Relaxed structures from a DFT study of these cases:
- a 2-atom Zn cluster on bare TaC(100)
- a single Zn adatom on bare TaC(100)
- a 3-atom Zn cluster on bare TaC(100)
- a 4-atom Zn cluster on bare TaC(100)
- a 5-atom Zn cluster on bare TaC(100)
- a 6-atom Zn cluster on bare TaC(100)

They can include metastable forms and reference structures, such as a clean host or a free molecule. Learned potentials proposed many of the starting structures, and made any amorphous part.

A slab (C52Ta52Zn4), relaxed in r2SCAN+rVV10 with the first 52 atoms held:
108
Lattice="11.3545 0 0 0 11.3545 0 0 0 25.2" pbc="T T F"
C 0 0 2
Ta 2.184 0.437 2
C 4.367 0.873 2
Ta 6.551 1.31 2
C 8.734 1.747 2
Ta 10.918 2.184 2
C 1.747 2.62 2
Ta 3.93 3.057 2
C 6.114 3.494 2
Ta 8.298 3.93 2
C 10.481 4.367 2
Ta 1.31 4.804 2
C 3.494 5.24 2
Ta 5.677 5.677 2
C 7.861 6.114 2
Ta 10.044 6.551 2
C 0.873 6.987 2
Ta 3.057 7.424 2
C 5.24 7.861 2
Ta 7.424 8.298 2
C 9.608 8.734 2
Ta 0.437 9.171 2
C 2.62 9.608 2
Ta 4.804 10.044 2
C 6.987 10.481 2
Ta 9.171 10.918 2
Ta 0 0 4.227
C 2.184 0.437 4.227
Ta 4.367 0.873 4.227
C 6.551 1.31 4.227
Ta 8.734 1.747 4.227
C 10.918 2.184 4.227
Ta 1.747 2.62 4.227
C 3.93 3.057 4.227
Ta 6.114 3.494 4.227
C 8.298 3.93 4.227
Ta 10.481 4.367 4.227
C 1.31 4.804 4.227
Ta 3.494 5.24 4.227
C 5.677 5.677 4.227
Ta 7.861 6.114 4.227
C 10.044 6.551 4.227
Ta 0.873 6.987 4.227
C 3.057 7.424 4.227
Ta 5.24 7.861 4.227
C 7.424 8.298 4.227
Ta 9.608 8.734 4.227
C 0.437 9.171 4.227
Ta 2.62 9.608 4.227
C 4.804 10.044 4.227
Ta 6.987 10.481 4.227
C 9.171 10.918 4.227
Ta 2.181 0.437 6.394
Ta 10.907 2.17 6.416
Ta 3.944 3.057 6.408
Ta 8.295 3.91 6.409
Ta 1.315 4.807 6.398
Ta 5.682 5.674 6.395
Ta 10.044 6.556 6.393
Ta 3.06 7.421 6.4
Ta 7.424 8.329 6.425
Ta 0.429 9.18 6.405
Ta 4.828 10.06 6.421
C 0.002 0 6.492
C 4.371 0.877 6.49
Ta 6.579 1.293 6.47
C 8.736 1.744 6.479
C 1.749 2.62 6.475
C 6.119 3.494 6.494
C 10.482 4.368 6.472
C 3.499 5.239 6.474
C 7.863 6.116 6.476
C 0.873 6.992 6.472
C 5.242 7.864 6.478
C 9.607 8.737 6.488
C 2.624 9.61 6.478
C 6.991 10.486 6.459
Ta 9.152 10.932 6.469
Ta 1.739 2.63 8.545
Ta 10.488 4.38 8.542
Ta 3.49 5.24 8.546
Ta 7.864 6.116 8.546
Ta 0.881 6.99 8.543
Ta 5.241 7.852 8.549
Ta 2.631 9.601 8.548
Ta 4.336 0.876 8.573
Ta 8.763 1.781 8.623
Ta 6.104 3.516 8.589
Ta 9.62 8.713 8.572
Ta 6.975 10.463 8.642
Ta 0.03 11.35 8.593
C 2.184 0.439 8.738
C 6.535 1.31 8.662
C 10.932 2.201 8.716
C 3.927 3.066 8.712
C 8.311 3.945 8.717
C 1.317 4.806 8.722
C 5.679 5.679 8.731
C 10.05 6.549 8.725
C 3.056 7.427 8.723
C 7.425 8.275 8.718
C 0.444 9.164 8.714
C 4.785 10.038 8.71
C 9.175 10.895 8.658
Zn 6.775 1.459 10.72
Zn 9.313 11.273 10.747
Zn 7.026 10.287 11.421
Zn 8.003 0.745 12.727

A slab (C52Ta52Zn4), relaxed in RPBE with the first 52 atoms held:
108
Lattice="11.3545 0 0 0 11.3545 0 0 0 25.2" pbc="T T F"
C 0 0 2
Ta 2.184 0.437 2
C 4.367 0.873 2
Ta 6.551 1.31 2
C 8.734 1.747 2
Ta 10.918 2.184 2
C 1.747 2.62 2
Ta 3.93 3.057 2
C 6.114 3.494 2
Ta 8.298 3.93 2
C 10.481 4.367 2
Ta 1.31 4.804 2
C 3.494 5.24 2
Ta 5.677 5.677 2
C 7.861 6.114 2
Ta 10.044 6.551 2
C 0.873 6.987 2
Ta 3.057 7.424 2
C 5.24 7.861 2
Ta 7.424 8.298 2
C 9.608 8.734 2
Ta 0.437 9.171 2
C 2.62 9.608 2
Ta 4.804 10.044 2
C 6.987 10.481 2
Ta 9.171 10.918 2
Ta 0 0 4.227
C 2.184 0.437 4.227
Ta 4.367 0.873 4.227
C 6.551 1.31 4.227
Ta 8.734 1.747 4.227
C 10.918 2.184 4.227
Ta 1.747 2.62 4.227
C 3.93 3.057 4.227
Ta 6.114 3.494 4.227
C 8.298 3.93 4.227
Ta 10.481 4.367 4.227
C 1.31 4.804 4.227
Ta 3.494 5.24 4.227
C 5.677 5.677 4.227
Ta 7.861 6.114 4.227
C 10.044 6.551 4.227
Ta 0.873 6.987 4.227
C 3.057 7.424 4.227
Ta 5.24 7.861 4.227
C 7.424 8.298 4.227
Ta 9.608 8.734 4.227
C 0.437 9.171 4.227
Ta 2.62 9.608 4.227
C 4.804 10.044 4.227
Ta 6.987 10.481 4.227
C 9.171 10.918 4.227
Ta 2.193 0.435 6.435
Ta 10.909 2.178 6.439
Ta 3.936 3.048 6.439
Ta 8.296 3.921 6.435
Ta 1.31 4.804 6.431
Ta 5.679 5.687 6.435
Ta 10.039 6.559 6.438
Ta 3.066 7.43 6.438
Ta 0.427 9.172 6.435
C 6.988 10.481 6.433
C 0.005 0 6.525
C 4.369 0.874 6.515
Ta 6.555 1.302 6.478
C 8.736 1.745 6.515
C 1.746 2.619 6.5
C 6.114 3.498 6.525
C 10.48 4.368 6.5
C 3.495 5.239 6.5
C 7.861 6.11 6.524
C 0.875 6.988 6.5
C 5.24 7.863 6.515
Ta 7.42 8.306 6.478
C 9.606 8.733 6.514
C 2.616 9.607 6.524
Ta 4.812 10.048 6.478
Ta 9.163 10.914 6.478
Ta 6.987 10.481 8.539
Ta 0.016 0.007 8.631
Ta 1.744 2.624 8.601
Ta 6.107 3.51 8.631
Ta 10.485 4.37 8.601
Ta 3.49 5.237 8.601
Ta 7.867 6.098 8.631
Ta 0.877 6.983 8.601
Ta 2.604 9.601 8.631
Ta 4.349 0.884 8.67
C 6.553 1.317 8.742
Ta 8.745 1.765 8.67
Ta 5.23 7.843 8.67
C 7.422 8.291 8.74
Ta 9.626 8.723 8.67
C 4.797 10.046 8.741
C 9.178 10.916 8.74
C 2.179 0.442 8.801
C 10.925 2.189 8.793
C 3.925 3.064 8.793
C 8.303 3.935 8.801
C 1.31 4.804 8.788
C 5.672 5.673 8.801
C 10.05 6.544 8.793
C 3.05 7.418 8.793
C 0.441 9.165 8.801
Zn 6.604 0.942 10.895
Zn 7.372 8.667 10.892
Zn 5.172 10.098 10.895
Zn 8.804 10.866 10.892

A slab (C52Ta52Zn4), relaxed in PBEsol with the first 52 atoms held:
108
Lattice="11.3545 0 0 0 11.3545 0 0 0 25.2" pbc="T T F"
C 0 0 2
Ta 2.184 0.437 2
C 4.367 0.873 2
Ta 6.551 1.31 2
C 8.734 1.747 2
Ta 10.918 2.184 2
C 1.747 2.62 2
Ta 3.93 3.057 2
C 6.114 3.494 2
Ta 8.298 3.93 2
C 10.481 4.367 2
Ta 1.31 4.804 2
C 3.494 5.24 2
Ta 5.677 5.677 2
C 7.861 6.114 2
Ta 10.044 6.551 2
C 0.873 6.987 2
Ta 3.057 7.424 2
C 5.24 7.861 2
Ta 7.424 8.298 2
C 9.608 8.734 2
Ta 0.437 9.171 2
C 2.62 9.608 2
Ta 4.804 10.044 2
C 6.987 10.481 2
Ta 9.171 10.918 2
Ta 0 0 4.227
C 2.184 0.437 4.227
Ta 4.367 0.873 4.227
C 6.551 1.31 4.227
Ta 8.734 1.747 4.227
C 10.918 2.184 4.227
Ta 1.747 2.62 4.227
C 3.93 3.057 4.227
Ta 6.114 3.494 4.227
C 8.298 3.93 4.227
Ta 10.481 4.367 4.227
C 1.31 4.804 4.227
Ta 3.494 5.24 4.227
C 5.677 5.677 4.227
Ta 7.861 6.114 4.227
C 10.044 6.551 4.227
Ta 0.873 6.987 4.227
C 3.057 7.424 4.227
Ta 5.24 7.861 4.227
C 7.424 8.298 4.227
Ta 9.608 8.734 4.227
C 0.437 9.171 4.227
Ta 2.62 9.608 4.227
C 4.804 10.044 4.227
Ta 6.987 10.481 4.227
C 9.171 10.918 4.227
Ta 2.193 0.435 6.395
Ta 6.557 1.305 6.432
Ta 10.907 2.178 6.399
Ta 3.936 3.046 6.398
Ta 8.295 3.921 6.395
Ta 1.31 4.803 6.39
Ta 5.679 5.687 6.395
Ta 10.04 6.561 6.399
Ta 3.068 7.429 6.398
Ta 7.421 8.303 6.432
Ta 0.427 9.173 6.396
Ta 4.811 10.048 6.431
C 6.99 10.481 6.381
Ta 9.167 10.912 6.433
C 0.006 0.001 6.479
C 4.371 0.873 6.472
C 8.736 1.744 6.469
C 1.745 2.619 6.458
C 6.113 3.499 6.48
C 10.479 4.368 6.458
C 3.495 5.238 6.457
C 7.862 6.109 6.479
C 0.876 6.989 6.457
C 5.24 7.864 6.471
C 9.605 8.732 6.467
C 2.616 9.607 6.48
Ta 6.985 10.482 8.449
Ta 1.744 2.624 8.524
Ta 10.485 4.37 8.524
Ta 3.49 5.237 8.524
Ta 0.876 6.983 8.524
Ta 0.017 0.008 8.554
Ta 4.35 0.882 8.592
C 6.552 1.319 8.645
Ta 8.743 1.765 8.591
Ta 6.105 3.51 8.553
Ta 7.868 6.097 8.553
Ta 5.23 7.844 8.593
C 7.422 8.29 8.64
Ta 9.625 8.724 8.591
Ta 2.603 9.6 8.553
C 4.794 10.046 8.647
C 9.178 10.916 8.637
C 2.179 0.442 8.71
C 10.923 2.188 8.702
C 3.925 3.063 8.703
C 8.303 3.935 8.709
C 1.31 4.804 8.696
C 5.672 5.674 8.709
C 10.05 6.545 8.702
C 3.05 7.418 8.702
C 0.44 9.165 8.709
Zn 6.626 0.898 10.692
Zn 7.377 8.707 10.687
Zn 5.225 10.101 10.694
Zn 8.77 10.853 10.684

A slab (C52Ta52Zn4), relaxed in RPBE with the first 52 atoms held:
108
Lattice="11.3545 0 0 0 11.3545 0 0 0 25.2" pbc="T T F"
C 0 0 2
Ta 2.184 0.437 2
C 4.367 0.873 2
Ta 6.551 1.31 2
C 8.734 1.747 2
Ta 10.918 2.184 2
C 1.747 2.62 2
Ta 3.93 3.057 2
C 6.114 3.494 2
Ta 8.298 3.93 2
C 10.481 4.367 2
Ta 1.31 4.804 2
C 3.494 5.24 2
Ta 5.677 5.677 2
C 7.861 6.114 2
Ta 10.044 6.551 2
C 0.873 6.987 2
Ta 3.057 7.424 2
C 5.24 7.861 2
Ta 7.424 8.298 2
C 9.608 8.734 2
Ta 0.437 9.171 2
C 2.62 9.608 2
Ta 4.804 10.044 2
C 6.987 10.481 2
Ta 9.171 10.918 2
Ta 0 0 4.227
C 2.184 0.437 4.227
Ta 4.367 0.873 4.227
C 6.551 1.31 4.227
Ta 8.734 1.747 4.227
C 10.918 2.184 4.227
Ta 1.747 2.62 4.227
C 3.93 3.057 4.227
Ta 6.114 3.494 4.227
C 8.298 3.93 4.227
Ta 10.481 4.367 4.227
C 1.31 4.804 4.227
Ta 3.494 5.24 4.227
C 5.677 5.677 4.227
Ta 7.861 6.114 4.227
C 10.044 6.551 4.227
Ta 0.873 6.987 4.227
C 3.057 7.424 4.227
Ta 5.24 7.861 4.227
C 7.424 8.298 4.227
Ta 9.608 8.734 4.227
C 0.437 9.171 4.227
Ta 2.62 9.608 4.227
C 4.804 10.044 4.227
Ta 6.987 10.481 4.227
C 9.171 10.918 4.227
Ta 2.178 0.437 6.428
Ta 3.942 3.057 6.441
Ta 1.313 4.805 6.434
Ta 5.68 5.671 6.432
Ta 10.043 6.554 6.428
Ta 3.059 7.423 6.436
Ta 0.43 9.179 6.439
C -0.001 0 6.515
C 4.369 0.876 6.514
Ta 6.575 1.302 6.495
C 8.733 1.744 6.497
Ta 10.902 2.171 6.454
C 1.746 2.62 6.502
C 6.117 3.493 6.519
Ta 8.294 3.911 6.45
C 10.482 4.368 6.499
C 3.497 5.239 6.501
C 7.861 6.115 6.503
C 0.873 6.989 6.498
C 5.242 7.862 6.502
Ta 7.423 8.32 6.452
C 9.606 8.737 6.515
C 2.622 9.609 6.504
Ta 4.821 10.055 6.453
C 6.989 10.484 6.494
Ta 9.155 10.934 6.499
Ta 4.349 0.876 8.62
Ta 1.741 2.625 8.601
Ta 10.485 4.375 8.598
Ta 3.489 5.24 8.603
Ta 7.862 6.113 8.602
Ta 0.878 6.988 8.598
Ta 5.24 7.855 8.602
Ta 9.614 8.719 8.624
Ta 2.626 9.603 8.603
Ta 0.018 11.35 8.647
C 6.534 1.306 8.747
Ta 8.747 1.767 8.671
Ta 6.105 3.506 8.65
Ta 6.983 10.475 8.688
C 9.172 10.9 8.744
C 2.183 0.437 8.804
C 10.93 2.199 8.784
C 3.924 3.063 8.783
C 8.309 3.946 8.782
C 1.315 4.805 8.792
C 5.677 5.68 8.799
C 10.047 6.55 8.796
C 3.056 7.425 8.795
C 7.423 8.281 8.783
C 0.443 9.163 8.783
C 4.787 10.038 8.78
Zn 9.392 0.034 10.971
Zn 6.927 1.754 10.994
Zn 6.867 10.446 11.584
Zn 8.091 0.729 13.184

A slab (C52Ta52Zn4), relaxed in PBEsol with the first 52 atoms held:
108
Lattice="11.3545 0 0 0 11.3545 0 0 0 25.2" pbc="T T F"
C 0 0 2
Ta 2.184 0.437 2
C 4.367 0.873 2
Ta 6.551 1.31 2
C 8.734 1.747 2
Ta 10.918 2.184 2
C 1.747 2.62 2
Ta 3.93 3.057 2
C 6.114 3.494 2
Ta 8.298 3.93 2
C 10.481 4.367 2
Ta 1.31 4.804 2
C 3.494 5.24 2
Ta 5.677 5.677 2
C 7.861 6.114 2
Ta 10.044 6.551 2
C 0.873 6.987 2
Ta 3.057 7.424 2
C 5.24 7.861 2
Ta 7.424 8.298 2
C 9.608 8.734 2
Ta 0.437 9.171 2
C 2.62 9.608 2
Ta 4.804 10.044 2
C 6.987 10.481 2
Ta 9.171 10.918 2
Ta 0 0 4.227
C 2.184 0.437 4.227
Ta 4.367 0.873 4.227
C 6.551 1.31 4.227
Ta 8.734 1.747 4.227
C 10.918 2.184 4.227
Ta 1.747 2.62 4.227
C 3.93 3.057 4.227
Ta 6.114 3.494 4.227
C 8.298 3.93 4.227
Ta 10.481 4.367 4.227
C 1.31 4.804 4.227
Ta 3.494 5.24 4.227
C 5.677 5.677 4.227
Ta 7.861 6.114 4.227
C 10.044 6.551 4.227
Ta 0.873 6.987 4.227
C 3.057 7.424 4.227
Ta 5.24 7.861 4.227
C 7.424 8.298 4.227
Ta 9.608 8.734 4.227
C 0.437 9.171 4.227
Ta 2.62 9.608 4.227
C 4.804 10.044 4.227
Ta 6.987 10.481 4.227
C 9.171 10.918 4.227
Ta 2.18 0.436 6.387
Ta 6.574 1.296 6.45
Ta 10.904 2.171 6.404
Ta 3.941 3.057 6.4
Ta 8.292 3.912 6.402
Ta 1.314 4.806 6.392
Ta 5.68 5.67 6.389
Ta 10.043 6.556 6.388
Ta 3.058 7.421 6.393
Ta 7.425 8.323 6.41
Ta 0.43 9.177 6.396
Ta 4.827 10.058 6.413
C 6.989 10.484 6.443
C 11.353 -0.001 6.474
C 4.369 0.876 6.471
C 8.734 1.746 6.462
C 1.745 2.619 6.457
C 6.116 3.492 6.474
C 10.48 4.367 6.457
C 3.497 5.239 6.457
C 7.861 6.115 6.458
C 0.872 6.99 6.455
C 5.242 7.862 6.462
C 9.607 8.737 6.472
C 2.624 9.609 6.46
Ta 9.148 10.93 6.451
Ta 4.341 0.877 8.548
Ta 1.738 2.627 8.521
Ta 10.484 4.378 8.521
Ta 3.489 5.24 8.524
Ta 7.862 6.114 8.523
Ta 0.879 6.989 8.521
Ta 5.241 7.852 8.527
Ta 2.63 9.601 8.524
C 6.532 1.306 8.64
Ta 8.756 1.778 8.59
Ta 6.104 3.512 8.566
Ta 9.616 8.713 8.551
Ta 6.972 10.464 8.602
C 9.174 10.9 8.641
Ta 0.026 11.35 8.561
C 2.181 0.438 8.71
C 10.928 2.197 8.696
C 3.924 3.064 8.691
C 8.309 3.945 8.694
C 1.315 4.805 8.699
C 5.677 5.678 8.706
C 10.048 6.55 8.703
C 3.054 7.425 8.7
C 7.423 8.277 8.691
C 0.443 9.165 8.691
C 4.783 10.037 8.695
Zn 6.803 1.57 10.712
Zn 9.213 11.177 10.693
Zn 6.767 10.409 11.356
Zn 8.039 0.669 12.695

A slab (C52Ta52Zn5), relaxed in r2SCAN+rVV10 with the first 52 atoms held:
109
Lattice="11.3545 0 0 0 11.3545 0 0 0 25.2" pbc="T T F"
C 0 0 2
Ta 2.184 0.437 2
C 4.367 0.873 2
Ta 6.551 1.31 2
C 8.734 1.747 2
Ta 10.918 2.184 2
C 1.747 2.62 2
Ta 3.93 3.057 2
C 6.114 3.494 2
Ta 8.298 3.93 2
C 10.481 4.367 2
Ta 1.31 4.804 2
C 3.494 5.24 2
Ta 5.677 5.677 2
C 7.861 6.114 2
Ta 10.044 6.551 2
C 0.873 6.987 2
Ta 3.057 7.424 2
C 5.24 7.861 2
Ta 7.424 8.298 2
C 9.608 8.734 2
Ta 0.437 9.171 2
C 2.62 9.608 2
Ta 4.804 10.044 2
C 6.987 10.481 2
Ta 9.171 10.918 2
Ta 0 0 4.227
C 2.184 0.437 4.227
Ta 4.367 0.873 4.227
C 6.551 1.31 4.227
Ta 8.734 1.747 4.227
C 10.918 2.184 4.227
Ta 1.747 2.62 4.227
C 3.93 3.057 4.227
Ta 6.114 3.494 4.227
C 8.298 3.93 4.227
Ta 10.481 4.367 4.227
C 1.31 4.804 4.227
Ta 3.494 5.24 4.227
C 5.677 5.677 4.227
Ta 7.861 6.114 4.227
C 10.044 6.551 4.227
Ta 0.873 6.987 4.227
C 3.057 7.424 4.227
Ta 5.24 7.861 4.227
C 7.424 8.298 4.227
Ta 9.608 8.734 4.227
C 0.437 9.171 4.227
Ta 2.62 9.608 4.227
C 4.804 10.044 4.227
Ta 6.987 10.481 4.227
C 9.171 10.918 4.227
Ta 2.181 0.453 6.449
Ta 6.544 1.318 6.419
Ta 10.902 2.184 6.446
C 1.745 2.621 6.408
Ta 5.673 5.659 6.416
Ta 10.049 6.545 6.394
Ta 3.062 7.417 6.401
Ta 7.424 8.293 6.392
Ta 0.438 9.179 6.4
Ta 4.793 10.058 6.401
Ta 9.178 10.937 6.415
C 0 0 6.482
C 4.364 0.873 6.487
C 8.726 1.743 6.462
Ta 3.935 3.051 6.454
C 6.119 3.489 6.513
Ta 8.309 3.904 6.47
C 10.485 4.371 6.461
Ta 1.324 4.792 6.451
C 3.497 5.237 6.481
C 7.863 6.109 6.492
C 0.877 6.99 6.485
C 5.242 7.859 6.476
C 9.609 8.736 6.475
C 2.619 9.608 6.493
C 6.983 10.482 6.475
Ta 1.723 2.627 8.499
Ta 5.245 7.864 8.547
Ta 9.602 8.738 8.546
Ta 6.979 10.461 8.546
Ta 4.375 0.861 8.63
Ta 8.713 1.675 8.588
C 10.905 2.182 8.629
Ta 6.122 3.49 8.617
Ta 10.49 4.418 8.579
Ta 3.508 5.268 8.614
Ta 7.86 6.136 8.564
Ta 0.874 7.016 8.56
Ta 2.629 9.591 8.569
Ta 11.347 11.321 8.611
C 2.171 0.43 8.683
C 6.543 1.288 8.717
C 3.931 3.062 8.651
C 1.302 4.823 8.711
C 5.683 5.683 8.729
C 10.051 6.566 8.709
C 3.066 7.432 8.728
C 7.425 8.293 8.729
C 0.434 9.166 8.726
C 4.804 10.039 8.724
C 9.162 10.902 8.739
C 8.297 3.952 8.803
Zn 11.168 2.216 10.733
Zn 3.736 2.875 10.736
Zn 2.047 0.939 10.756
Zn 8.957 3.354 10.755
Zn 1.66 4.311 10.756

A slab (C52Ta52Zn5), relaxed in r2SCAN+rVV10 with the first 52 atoms held:
109
Lattice="11.3545 0 0 0 11.3545 0 0 0 25.2" pbc="T T F"
C 0 0 2
Ta 2.184 0.437 2
C 4.367 0.873 2
Ta 6.551 1.31 2
C 8.734 1.747 2
Ta 10.918 2.184 2
C 1.747 2.62 2
Ta 3.93 3.057 2
C 6.114 3.494 2
Ta 8.298 3.93 2
C 10.481 4.367 2
Ta 1.31 4.804 2
C 3.494 5.24 2
Ta 5.677 5.677 2
C 7.861 6.114 2
Ta 10.044 6.551 2
C 0.873 6.987 2
Ta 3.057 7.424 2
C 5.24 7.861 2
Ta 7.424 8.298 2
C 9.608 8.734 2
Ta 0.437 9.171 2
C 2.62 9.608 2
Ta 4.804 10.044 2
C 6.987 10.481 2
Ta 9.171 10.918 2
Ta 0 0 4.227
C 2.184 0.437 4.227
Ta 4.367 0.873 4.227
C 6.551 1.31 4.227
Ta 8.734 1.747 4.227
C 10.918 2.184 4.227
Ta 1.747 2.62 4.227
C 3.93 3.057 4.227
Ta 6.114 3.494 4.227
C 8.298 3.93 4.227
Ta 10.481 4.367 4.227
C 1.31 4.804 4.227
Ta 3.494 5.24 4.227
C 5.677 5.677 4.227
Ta 7.861 6.114 4.227
C 10.044 6.551 4.227
Ta 0.873 6.987 4.227
C 3.057 7.424 4.227
Ta 5.24 7.861 4.227
C 7.424 8.298 4.227
Ta 9.608 8.734 4.227
C 0.437 9.171 4.227
Ta 2.62 9.608 4.227
C 4.804 10.044 4.227
Ta 6.987 10.481 4.227
C 9.171 10.918 4.227
Ta 2.171 0.427 6.396
Ta 6.563 1.324 6.404
Ta 3.933 3.069 6.396
Ta 1.305 4.814 6.407
Ta 5.677 5.677 6.45
Ta 10.05 6.541 6.407
Ta 7.421 8.286 6.396
Ta 4.791 10.03 6.404
Ta 9.183 10.927 6.396
C 0 0 6.503
C 4.362 0.874 6.466
C 8.727 1.744 6.467
Ta 10.886 2.198 6.46
C 1.739 2.62 6.482
C 6.11 3.494 6.472
Ta 8.292 3.928 6.464
C 10.478 4.371 6.468
C 3.491 5.24 6.473
C 7.863 6.115 6.473
C 0.877 6.983 6.468
Ta 3.063 7.426 6.464
C 5.245 7.86 6.472
C 9.615 8.734 6.482
Ta 0.468 9.157 6.46
C 2.627 9.611 6.467
C 6.992 10.481 6.466
Ta 4.373 0.88 8.536
Ta 6.982 10.474 8.536
Ta 0 0 8.584
Ta 8.684 1.693 8.584
Ta 1.749 2.615 8.556
Ta 6.073 3.46 8.589
Ta 10.501 4.403 8.581
Ta 3.463 5.195 8.588
C 5.677 5.677 8.612
Ta 7.891 6.16 8.588
Ta 0.854 6.952 8.581
Ta 5.281 7.894 8.589
Ta 9.606 8.739 8.555
Ta 2.669 9.661 8.584
C 2.188 0.447 8.71
C 6.538 1.298 8.721
C 3.912 3.042 8.727
C 8.283 3.933 8.666
C 1.306 4.8 8.72
C 10.049 6.554 8.72
C 3.072 7.421 8.667
C 7.442 8.312 8.727
C 4.816 10.057 8.72
C 9.166 10.908 8.71
C 10.912 2.178 8.825
C 0.442 9.176 8.825
Zn 5.68 5.676 10.689
Zn 9.934 2.82 10.795
Zn 7.858 4.219 10.754
Zn 3.502 7.132 10.755
Zn 1.425 8.531 10.798

A slab (C52Ta52Zn5), relaxed in r2SCAN+rVV10 with the first 52 atoms held:
109
Lattice="11.3545 0 0 0 11.3545 0 0 0 25.2" pbc="T T F"
C 0 0 2
Ta 2.184 0.437 2
C 4.367 0.873 2
Ta 6.551 1.31 2
C 8.734 1.747 2
Ta 10.918 2.184 2
C 1.747 2.62 2
Ta 3.93 3.057 2
C 6.114 3.494 2
Ta 8.298 3.93 2
C 10.481 4.367 2
Ta 1.31 4.804 2
C 3.494 5.24 2
Ta 5.677 5.677 2
C 7.861 6.114 2
Ta 10.044 6.551 2
C 0.873 6.987 2
Ta 3.057 7.424 2
C 5.24 7.861 2
Ta 7.424 8.298 2
C 9.608 8.734 2
Ta 0.437 9.171 2
C 2.62 9.608 2
Ta 4.804 10.044 2
C 6.987 10.481 2
Ta 9.171 10.918 2
Ta 0 0 4.227
C 2.184 0.437 4.227
Ta 4.367 0.873 4.227
C 6.551 1.31 4.227
Ta 8.734 1.747 4.227
C 10.918 2.184 4.227
Ta 1.747 2.62 4.227
C 3.93 3.057 4.227
Ta 6.114 3.494 4.227
C 8.298 3.93 4.227
Ta 10.481 4.367 4.227
C 1.31 4.804 4.227
Ta 3.494 5.24 4.227
C 5.677 5.677 4.227
Ta 7.861 6.114 4.227
C 10.044 6.551 4.227
Ta 0.873 6.987 4.227
C 3.057 7.424 4.227
Ta 5.24 7.861 4.227
C 7.424 8.298 4.227
Ta 9.608 8.734 4.227
C 0.437 9.171 4.227
Ta 2.62 9.608 4.227
C 4.804 10.044 4.227
Ta 6.987 10.481 4.227
C 9.171 10.918 4.227
Ta 2.176 0.439 6.396
C 8.734 1.746 6.403
Ta 3.938 3.054 6.396
Ta 1.301 4.798 6.402
Ta 5.683 5.668 6.402
Ta 10.042 6.543 6.396
Ta 3.057 7.424 6.391
Ta 7.427 8.305 6.396
Ta 0.431 9.18 6.402
Ta 4.813 10.05 6.402
C -0.001 0 6.49
C 4.37 0.875 6.495
Ta 6.575 1.317 6.457
Ta 10.894 2.176 6.457
C 1.744 2.619 6.495
C 6.115 3.493 6.49
Ta 8.305 3.906 6.457
C 10.481 4.366 6.49
C 3.493 5.238 6.473
C 7.862 6.111 6.495
C 0.872 6.988 6.473
C 5.242 7.859 6.473
C 9.606 8.736 6.495
C 2.622 9.609 6.473
C 6.988 10.482 6.49
Ta 9.164 10.941 6.457
Ta 8.734 1.747 8.513
Ta 3.482 5.248 8.543
Ta 0.881 6.999 8.543
Ta 5.233 7.849 8.543
Ta 2.632 9.6 8.543
Ta 4.346 0.866 8.57
Ta 1.768 2.628 8.57
Ta 6.074 3.518 8.601
Ta 10.506 4.407 8.602
Ta 7.853 6.135 8.57
Ta 9.616 8.713 8.57
Ta 6.963 10.441 8.602
Ta 0.04 11.33 8.602
C 2.189 0.43 8.736
C 6.528 1.309 8.693
C 10.941 2.185 8.693
C 3.925 3.063 8.736
C 8.296 3.953 8.693
C 1.317 4.81 8.725
C 5.671 5.684 8.725
C 10.051 6.556 8.736
C 3.057 7.424 8.719
C 7.418 8.292 8.736
C 0.443 9.164 8.725
C 4.797 10.038 8.725
C 9.172 10.895 8.693
Zn 6.945 1.379 10.719
Zn 10.524 2.114 10.719
Zn 8.367 3.536 10.719
Zn 9.102 11.312 10.719
Zn 8.735 1.747 12.412
